formula, symmetry, system, method, result
ordered In₀.₄Al₀.₆P, "Cm, no. 8", "Cd substituting for Al (site 2 of 3), substitution level 1/9", HSE06, calculated maximum bandgap in the neighbourhood of the Fermi energy 2.224 eV; calculated energy gap between occupied and unoccupied states 0.000 eV
Sr2LaTaO6, P21/c, "Ca substituting for La, 1 in 4", HSE06, calculated maximum bandgap in the neighbourhood of the Fermi energy 4.952 eV; calculated energy gap between occupied and unoccupied states 0.159 eV; net spin magnetic moment per cell 1 μB; largest atomic spin magnetic moment 0.252 μB